Calculated properties

1. a-GaZnO (Ga:Zn = 5:1), Ga atom (bonded to 4 O; 3.46 Å from the defect) at an O vacancy holding one H (charge +1; as H on metal; the missing O was bonded to 3 Ga; nearest metals Ga at 1.8 Å, Ga at 2.1 Å, Ga at 2.9 Å, Ga at 3.1 Å and Ga at 3.7 Å): r²SCAN (remark: such values missed their lab check; a learned potential made the glass; includes a lasting rearrangement of the glass) ⁷¹Ga quadrupole coupling constant (C_Q) 16.7 MHz, electric-field-gradient (EFG) asymmetry η 0.73
2. a-InGaO (In:Ga = 1:1), Ga atom (with a share of the trapped electrons; neighbours O at 1.87, 1.89 and 1.89 Å; nearest metal Ga at 2.40 Å; 3.89 Å from the defect) at interstitial H (charge -1; as a hydroxyl; nearest metals Ga at 2.6 Å, In at 2.6 Å, In at 2.6 Å, Ga at 3.1 Å and In at 3.2 Å): LAK on r²SCAN geometries (remark: such values missed their lab check; a learned potential made the glass; it may ionize in a larger cell; metals trap two of the electrons, and in HSE06 such forms are almost never as stable as charge +1; includes a lasting rearrangement of the glass) ⁷¹Ga quadrupole coupling constant (C_Q) -21.1 MHz, electric-field-gradient (EFG) asymmetry η 0.82
3. a-InGaO (In:Ga = 1:5), Ga atom (bonded to 4 O; to 5 O without the defect; 2.24 Å from the defect) at an O vacancy (charge +2; the missing O was bonded to 3 Ga; nearest metals Ga at 2.2 Å, Ga at 2.3 Å, Ga at 2.3 Å, Ga at 3.4 Å and In at 3.4 Å): HSE06 on r²SCAN geometries (remark: such values missed their lab check; a learned potential made the glass) ⁷¹Ga quadrupole coupling constant (C_Q) 17.9 MHz
4. amorphous InGaZnO_x (In/Ga/Zn molar ratio 1/4/1), Ga atom (bonded to 4 O; to 6 O without the defect; 3.97 Å from the defect) at interstitial H (charge -1; as H on metal; nearest metals In at 1.9 Å, In at 2.1 Å, Ga at 2.8 Å, In at 3.0 Å and Ga at 3.0 Å): r²SCAN (remark: such values missed their lab check; a learned potential made the glass; usually not the lowest form at this charge) ⁷¹Ga quadrupole coupling constant (C_Q) 22.2 MHz, electric-field-gradient (EFG) asymmetry η 0.82
5. InGaZnO₄ (amorphous, quench rate = 3 K/ps), Ga atom (bonded to 4 O; 3.22 Å from the defect) at an O vacancy with one H 2.3 Å away (charge -1; as H on metal; the missing O was bonded to 2 In and 1 Ga; the metals nearest to the vacant site are Ga at 1.4 Å, In at 1.8 Å, In at 2.2 Å, Ga at 3.3 Å and Zn at 3.5 Å): LAK on r²SCAN geometries (remark: such values missed their lab check; a learned potential made the glass; metals trap two of the electrons, and in HSE06 such forms are almost never as stable as charge +1; the sign means little, as η is near 1) ⁷¹Ga quadrupole coupling constant (C_Q) 15.1 MHz
6. amorphous In-Ga-Zn oxide (In:Ga:Zn = 1:2:1), Ga atom (bonded to 4 O at 1.84 to 1.91 Å) (the lower in coupling of 2 such), defect-free, quenched sample 6: HSE06 on r²SCAN geometries (remark: such values missed their lab check; a learned potential made the glass) ⁷¹Ga quadrupole coupling constant (C_Q) 24.9 MHz
7. amorphous InGaZnO_x (In/Ga/Zn molar ratio 2/3/1), Ga atom (bonded to 5 O; 3.44 Å from the defect) at an O vacancy with one H 2.0 Å away (charge -1; as H on metal; the missing O was bonded to 1 In and 2 Ga; the metals nearest to the vacant site are In at 1.5 Å, Ga at 2.0 Å, Ga at 2.6 Å, Zn at 3.3 Å and Ga at 3.4 Å): r²SCAN (remark: such values missed their lab check; a learned potential made the glass; it may ionize in a larger cell; metals trap two of the electrons, and in HSE06 such forms are almost never as stable as charge +1) ⁷¹Ga quadrupole coupling constant (C_Q) -21.1 MHz, electric-field-gradient (EFG) asymmetry η 0.40
8. amorphous InGaZnO_x (In/Ga/Zn molar ratio 3/2/1), Ga atom (bonded to 4 O; 2.77 Å from the defect) at interstitial H (charge -1; as a hydroxyl; nearest metals In at 2.6 Å, Zn at 2.6 Å, In at 2.7 Å, Ga at 2.8 Å and Ga at 3.0 Å): LAK on r²SCAN geometries (remark: such values missed their lab check; a learned potential made the glass; it may ionize in a larger cell; metals trap two of the electrons, and in HSE06 such forms are almost never as stable as charge +1) ⁷¹Ga quadrupole coupling constant (C_Q) -17.4 MHz
9. amorphous Ga-Zn oxide (Ga:Zn = 2:1), Ga atom (with a share of the trapped electrons; neighbours O at 1.87, 1.89 and 1.94 Å; nearest metal Ga at 2.43 Å; 1.31 Å from the defect) at an O vacancy (charge 0; the missing O was bonded to 3 Ga; nearest metals Ga at 1.3 Å, Ga at 1.8 Å, Ga at 2.9 Å, Zn at 3.4 Å and Ga at 3.5 Å): r²SCAN (remark: such values missed their lab check; a learned potential made the glass; includes a lasting rearrangement of the glass; the sign means little, as η is near 1) ⁷¹Ga quadrupole coupling constant (C_Q) 19.8 MHz, electric-field-gradient (EFG) asymmetry η 0.93
10. amorphous Ga-Zn oxide (Ga:Zn = 1:1), Ga atom (bonded to 4 O; 3.84 Å from the defect) at an O vacancy (charge +2; the missing O was bonded to 1 Ga and 3 Zn; nearest metals Ga at 2.2 Å, Zn at 2.7 Å, Zn at 2.8 Å, Zn at 2.8 Å and Zn at 3.1 Å): HSE06 on r²SCAN geometries (remark: such values missed their lab check; a learned potential made the glass; includes a lasting rearrangement of the glass) ⁷¹Ga quadrupole coupling constant (C_Q) 18.6 MHz
11. a-GaZnO (Ga:Zn = 1:2), Ga atom (with a share of the trapped electrons; neighbours O at 1.83, 1.91 and 1.91 Å; nearest metal Ga at 2.52 Å; 1.5 Å from the defect) at an O vacancy with one H 2.8 Å away (charge -1; as H on metal; the missing O was bonded to 3 Ga; the metals nearest to the vacant site are Ga at 1.5 Å, Ga at 1.6 Å, Ga at 2.5 Å, Zn at 3.3 Å and Zn at 3.7 Å): LAK on r²SCAN geometries (remark: such values missed their lab check; a learned potential made the glass; metals trap two of the electrons, and in HSE06 such forms are almost never as stable as charge +1) ⁷¹Ga quadrupole coupling constant (C_Q) -26.7 MHz, electric-field-gradient (EFG) asymmetry η 0.71
12. Ga₂O₃ in the amorphous state, Ga atom (bonded to 5 O; 3.23 Å from the defect) at an O vacancy (charge +2; the missing O was bonded to 3 Ga; nearest metals Ga at 2.1 Å, Ga at 2.1 Å, Ga at 2.2 Å, Ga at 3.1 Å and Ga at 3.1 Å): LAK on r²SCAN geometries (remark: such values missed their lab check; a learned potential made the glass) ⁷¹Ga quadrupole coupling constant (C_Q) 14.8 MHz
13. a-InGaO (In:Ga = 2:1), Ga atom (bonded to 5 O at 1.83 to 2.19 Å), quenched structure 7, no defects: r²SCAN (remark: such values missed their lab check; a learned potential made the glass; the sign means little, as η is near 1) ⁷¹Ga quadrupole coupling constant (C_Q) 11.9 MHz, electric-field-gradient (EFG) asymmetry η 0.97
14. amorphous InGaZnO_x (In/Ga/Zn molar ratio 2/1/1), Ga atom (bonded to 5 O at 1.85 to 1.98 Å), quenched structure 8, no defects: r²SCAN (remark: such values missed their lab check; a learned potential made the glass) ⁷¹Ga quadrupole coupling constant (C_Q) 9.0 MHz, electric-field-gradient (EFG) asymmetry η 0.51
15. amorphous InGaZnO_x (In/Ga/Zn molar ratio 1/3/6), Ga atom (bonded to 5 O; 3.55 Å from the defect) at interstitial H (charge -1; as H on metal; nearest metals Zn at 1.6 Å, Zn at 1.8 Å, Zn at 2.6 Å, Ga at 2.9 Å and Ga at 3.4 Å): LAK on r²SCAN geometries (remark: such values missed their lab check; a learned potential made the glass; usually not the lowest form at this charge; includes a lasting rearrangement of the glass; the sign means little, as η is near 1) ⁷¹Ga quadrupole coupling constant (C_Q) 11.3 MHz
16. a-InGaO (In:Ga = 1:2), Ga atom (neighbours O at 1.86, 1.88 and 1.94 Å; H at 1.54 Å; nearest metal Ga at 3.12 Å; 1.54 Å from the defect) at interstitial H (charge -1; as H on metal; nearest metals Ga at 1.5 Å, Ga at 2.5 Å, Ga at 3.0 Å, Ga at 3.1 Å and Ga at 3.3 Å): LAK on r²SCAN geometries (remark: such values missed their lab check; a learned potential made the glass; usually not the lowest form at this charge) ⁷¹Ga quadrupole coupling constant (C_Q) -32.3 MHz, electric-field-gradient (EFG) asymmetry η 0.82
17. amorphous InGaZnO_x (In/Ga/Zn molar ratio 2/1/3), Ga atom (bonded to 4 O; 3.15 Å from the defect) at interstitial H (charge -1; as a hydroxyl; nearest metals Zn at 2.5 Å, Ga at 2.7 Å, Zn at 2.7 Å, In at 2.9 Å and In at 2.9 Å): r²SCAN (remark: such values missed their lab check; a learned potential made the glass; it may ionize in a larger cell; metals trap two of the electrons, and in HSE06 such forms are almost never as stable as charge +1; includes a lasting rearrangement of the glass) ⁷¹Ga quadrupole coupling constant (C_Q) -14.5 MHz, electric-field-gradient (EFG) asymmetry η 0.87
18. amorphous In-Ga-Zn oxide (In:Ga:Zn = 1:3:2), Ga atom (bonded to 4 O; 3.09 Å from the defect) at an O vacancy with one H 2.1 Å away (charge -1; as H on metal; the missing O was bonded to 1 In, 1 Ga and 1 Zn; the metals nearest to the vacant site are Zn at 1.5 Å, Ga at 1.6 Å, In at 2.4 Å, Ga at 3.1 Å and Zn at 3.3 Å): HSE06 on r²SCAN geometries (remark: such values missed their lab check; a learned potential made the glass; the structure isn't a minimum in HSE06; metals trap two of the electrons, and in HSE06 such forms are almost never as stable as charge +1) ⁷¹Ga quadrupole coupling constant (C_Q) 16.5 MHz
19. a-InGaO (In:Ga = 3:1), Ga atom (bonded to 5 O at 1.86 to 2.01 Å), quenched structure 5, no defects: HSE06 on r²SCAN geometries (remark: such values missed their lab check; a learned potential made the glass) ⁷¹Ga quadrupole coupling constant (C_Q) 8.3 MHz
20. amorphous Ga-Zn oxide (Ga:Zn = 1:5), Ga atom (bonded to 4 O at 1.81 to 1.88 Å) (the higher in coupling of 2 such), defect-free, quenched sample 5: r²SCAN (remark: such values missed their lab check; a learned potential made the glass) ⁷¹Ga quadrupole coupling constant (C_Q) 16.3 MHz, electric-field-gradient (EFG) asymmetry η 0.69